First-principles data

According to PBEsol, tetragonal Ti$_2$Pb$_2$O$_5$ [P4/mmm, No. 123] has a mean atomic volume of 13.6 Å³ per atom.

According to PBEsol, monoclinic AlIn$_2$PAs$_2$ [Pm, No. 6] (+2% uniaxial strain along [001]) (remark: doubtful: the gap is so narrow that the bands may be inverted) has an electron band mass of 0.03 m0.

At the MACE-MPA-0 (machine-learned potential) level, orthorhombic Hg$_2$Pb$_3$Se$_2$Te$_3$ [Immm, No. 71] shows a ΔE$_f$ of -0.27 eV/atom.

According to r²SCAN, monoclinic SnGe$_4$C [Cm, No. 8] (-0.5% uniaxial strain along [001]) has an electronic density of states near the Fermi level (within about 0.2 eV) of 0.088 states/eV per atom, an E$_{strained}$ − E$_{unstrained}$ of 0.209 meV atom⁻¹ and an applied uniaxial stress (σ > 0 for tension) of -0.541 GPa.

At the LDA level, hexagonal MoVN$_2$ [P$\bar{6}$m2, No. 187] shows a calculated VBM–CBM gap of 0.00 eV.

At the r2SCAN+D3(BJ)-ATM level, C16H12O2 [P21] shows a mean atomic volume of 9.7 Å³ per atom.

At the PBEsol level, hexagonal CoTiGe [P$\bar{6}$2m, No. 189] (at 2.5 GPa) shows a magnetic moment per atom of 0.04 μB/atom.

At the HSE06 level, cubic TaSr$_6$O$_8$ [Fm$\bar{3}$m, No. 225] shows a calculated VBM–CBM gap of 0.00 eV.

At the AM05 level, monoclinic Mo$_2$ZnMgO$_8$ [P2, No. 3] (+1.5% shear strain between [010] and [001]) shows a calculated smallest valence-to-conduction band gap at the same k-point of 2.341 eV.

At the r²SCAN level, orthorhombic Ag$_2$GeS$_2$Te [Imm2, No. 44] shows a mean atomic volume of 25.2 Å³ per atom.

At the TASK level, rhombohedral BeNaKGeCl$_6$ [R3, No. 146] (-1% biaxial strain in the (0001) plane) shows a calculated smallest valence-to-conduction band gap at the same k-point of 5.818 eV.

According to SCAN, cubic Fe$_4$CaSb$_{12}$ [Im$\bar{3}$, No. 204] (spins alternating (110) planes) has an electronic density of states near the Fermi level (within about 0.4 eV) of 0.425 states/eV per atom and a max. atomic spin moment m$_s$ of 1.035 Bohr magnetons.

According to PBEsol, PtCd4 [Ccce] (on the lattice of PtSn4) (remark: doubtful) has an average distance from each atom to its closest neighbor of 2.714 angstrom and an average Cd-site bond length (2 nearest neighbors) of 2.739 angstrom.

At the MACE-MPA-0 (machine-learned potential) level, cubic GaPdV$_6$ [Pm$\bar{3}$, No. 200] (remark: without LO-TO splitting) shows a highest-frequency Γ mode without LO–TO splitting of 175 cm^-1.

At the PBEsol level, rhombohedral Rh$_3$PtCo$_4$ [R3m, No. 160] (at 2.5 GPa) shows a magnetic moment per atom of 0.96 μB/atom.

At the MACE-MPA-0 (machine-learned potential) level, trigonal SnPbMgS$_3$ [P3m1, No. 156] shows a lowest Γ-point phonon frequency excluding acoustic modes (imaginary reported as negative) of 44.72 cm^-1.